Computed values

According to r2SCAN, Pt3IrSi4 [Cm] has a mean distance from Ir to its 10 nearest neighbours of 2.648 Å.

According to LDA, TiCrV2O8 [C2/m] has a magnetic moment of 0.17 μB/atom.

At the PBEsol level, a sheet of Cr3AlO4Cl4 shows an electron affinity of 4.73 eV.

According to HSE06@PBE, a two-dimensional (2D) nanosheet of Zr3PtSeS7 has a theoretical band gap of 1.55 eV.

At the PBE level, Nb3CN2(010) [Immm] (6.6 Å film) shows a work function of 3.22 eV.

According to rigid-ion Morse (force field), the (001) surface of GeO2 [I41/amd] (11.4 Å film) has a surface energy of 1.64 J/m2.

At the PBEsol level, Si4GeC [Pm] (remark: doubtful) shows a density of states within about 0.4 eV of the Fermi level of 0.189 states/eV per atom.

At the PBE level, Sn3Si2 [R-3m] shows a density of states within about 0.4 eV of the Fermi level of 0.068 states/eV per atom.

According to r2SCAN, TaNbAl6(010) [C2/m] (7.7 Å film) has a work function of 4.38 eV.

At the WC level, RuNiSi2 [P21] shows a theoretical band gap of 0.00 eV.

According to LDA, a neutral vacancy on the oxygen sublattice in tetragonal LaNbO4 (24-atom cell, from the pure elements) (remark: doubtful: it includes the strain energy of another functional's geometry) has a formation energy of 6.58 eV.

According to PBE, a neutral vacancy on the oxygen sublattice in NiO [R-3m] (28-atom cell, Ni-rich) has a formation energy of 1.12 eV.